1. MgNi2Ga (space group Fm-3m): PBEsol energy of formation -0.34 eV per atom
2. (1 0 0) WPtPd surface (space group Imm2, No. 44), 5.5 Å film: PBEsol surface energy 2.52 J/m²
3. D019 Ti3Sn (space group P6_3/mmc, No. 194), neutral Sn on the Ti site (Sn_Ti), 24-atom cell, Sn-rich: PET-MAD-S 1.6 (machine-learned potential) defect formation energy 0.08 eV
4. LiGaS2 (space group P-3m1), (10-10) surface, 12.2 Å film: PET-OMAD-S (machine-learned potential) surface energy 0.45 J/m²